Relaxed structures from a DFT study of Mg at the Σ13 (431)[-111] symmetric tilt grain boundary in bcc Mo

They can include metastable forms and reference structures, such as a clean host or a free molecule. Learned potentials proposed many of the starting structures, and made any amorphous part.

A bicrystal and its third vector (MgMo159), relaxed in r2SCAN:
160
Lattice="10.9146 0 -0.0101 -4.5478 9.2756 -0.0059 -0.0233 -0.0275 25.2204" pbc="T T T"
Mo 1.443 1.669 0.619
Mo 4.17 1.67 0.618
Mo 6.898 1.67 0.619
Mo 9.628 1.669 0.617
Mo -2.056 4.205 0.901
Mo 0.67 4.208 0.898
Mo 3.402 4.208 0.899
Mo 6.13 4.207 0.895
Mo -2.87 6.836 1.727
Mo -0.143 6.834 1.728
Mo 2.589 6.836 1.717
Mo 5.317 6.839 1.717
Mo -3.895 9.243 2.334
Mo -1.166 9.242 2.335
Mo 1.562 9.243 2.323
Mo 4.291 9.245 2.326
Mo 2.458 2.519 2.946
Mo 5.187 2.519 2.947
Mo 7.916 2.518 2.948
Mo -0.27 2.519 2.956
Mo -1.123 4.976 3.468
Mo 1.607 4.975 3.458
Mo 4.334 4.974 3.456
Mo 7.064 4.975 3.453
Mo -2.059 7.483 4.173
Mo 0.676 7.48 4.168
Mo 3.402 7.482 4.156
Mo 6.13 7.477 4.156
Mo 1.579 0.708 4.777
Mo 4.308 0.708 4.774
Mo 7.036 0.709 4.774
Mo 9.768 0.707 4.778
Mo 0.657 3.21 5.379
Mo 3.385 3.209 5.384
Mo 6.112 3.211 5.382
Mo 8.842 3.211 5.38
Mo -0.219 5.696 5.975
Mo 2.51 5.695 5.97
Mo 5.24 5.703 5.961
Mo 7.965 5.697 5.968
Mo -1.152 8.21 6.642
Mo 1.569 8.212 6.637
Mo 4.302 8.214 6.636
Mo -3.885 8.219 6.66
Mo -0.22 1.428 7.242
Mo 2.512 1.425 7.229
Mo 5.241 1.422 7.233
Mo 7.971 1.424 7.23
Mo 1.583 3.924 7.834
Mo 4.32 3.921 7.838
Mo 7.042 3.922 7.836
Mo -1.134 3.922 7.851
Mo -2.055 6.425 8.444
Mo 0.675 6.434 8.438
Mo 3.406 6.425 8.434
Mo 6.121 6.419 8.442
Mo -2.991 8.917 9.121
Mo 2.482 8.932 9.138
Mo -0.268 8.942 9.164
Mo 5.192 8.932 9.158
Mo 0.731 2.088 9.698
Mo 3.435 2.126 9.665
Mo 6.175 2.107 9.67
Mo 8.893 2.117 9.664
Mo -0.223 4.677 10.287
Mo 2.514 4.682 10.262
Mo 5.249 4.669 10.291
Mo 7.965 4.665 10.275
Mo -1.259 7.065 10.868
Mo 1.485 7.093 10.869
Mo 4.202 7.069 10.881
Mo 6.943 7.09 10.882
Mo 5.351 0.432 11.731
Mo 7.967 0.421 11.733
Mo 10.594 0.396 11.759
Mg 2.547 0.432 11.9
Mo -1.018 2.955 12
Mo 4.438 2.951 11.985
Mo 7.186 2.978 11.996
Mo 1.711 3.091 11.997
Mo -0.588 7.533 13.223
Mo 2.143 7.532 13.226
Mo 4.86 7.532 13.232
Mo -3.328 7.487 13.258
Mo 2.909 5.003 13.538
Mo 5.625 5.001 13.539
Mo 8.366 4.997 13.543
Mo 0.162 5.023 13.57
Mo 1.013 2.398 14.318
Mo 3.73 2.387 14.331
Mo 6.463 2.378 14.318
Mo 9.189 2.379 14.32
Mo -2.543 9.238 14.928
Mo 0.188 9.248 14.917
Mo 2.921 9.247 14.918
Mo 5.653 9.254 14.925
Mo -1.606 6.701 15.583
Mo 1.115 6.699 15.564
Mo 3.846 6.7 15.568
Mo 6.569 6.688 15.564
Mo -0.755 4.236 16.093
Mo 1.972 4.239 16.083
Mo 4.703 4.232 16.075
Mo 7.434 4.233 16.081
Mo 0.173 1.738 16.77
Mo 2.905 1.734 16.774
Mo 5.636 1.73 16.77
Mo 8.363 1.732 16.77
Mo -3.46 8.512 17.387
Mo -0.732 8.509 17.396
Mo 1.994 8.508 17.383
Mo 4.725 8.508 17.384
Mo -2.536 6.005 18.006
Mo 0.192 6.005 18.01
Mo 2.92 6.003 17.996
Mo 5.651 6.004 17.999
Mo -1.659 3.515 18.596
Mo 1.069 3.515 18.586
Mo 3.798 3.513 18.582
Mo 6.528 3.514 18.584
Mo 2.006 1.003 19.251
Mo 4.736 1.003 19.253
Mo 7.464 1.003 19.253
Mo 10.194 1.004 19.252
Mo 1.065 7.793 19.842
Mo 3.793 7.793 19.842
Mo 6.521 7.792 19.845
Mo -1.666 7.793 19.852
Mo 1.989 5.287 20.45
Mo -0.743 5.289 20.46
Mo 4.717 5.288 20.451
Mo 7.444 5.288 20.452
Mo 0.172 2.785 21.072
Mo 2.901 2.785 21.063
Mo 5.63 2.785 21.06
Mo 8.359 2.785 21.06
Mo 1.104 0.282 21.764
Mo 3.833 0.282 21.763
Mo 6.562 0.282 21.765
Mo 9.29 0.282 21.766
Mo -2.59 7.102 22.287
Mo 0.139 7.101 22.286
Mo 2.868 7.101 22.277
Mo 5.596 7.102 22.276
Mo -1.666 4.549 22.91
Mo 1.063 4.548 22.897
Mo 3.793 4.548 22.9
Mo 6.522 4.548 22.899
Mo -0.643 2.141 23.514
Mo 2.085 2.14 23.504
Mo 4.816 2.14 23.505
Mo 7.542 2.141 23.504
Mo -1.649 8.79 24.333
Mo 1.081 8.792 24.325
Mo 3.808 8.789 24.327
Mo 6.536 8.79 24.326
Mo -0.877 6.254 24.612
Mo 1.849 6.252 24.603
Mo 4.578 6.252 24.604
Mo 7.306 6.254 24.604
